Computed values

| formula | space group | method | energy of formation [eV/atom] |
|---|---|---|---|
| Al3Co20B6 | Fm-3m | r2SCAN | -0.2 |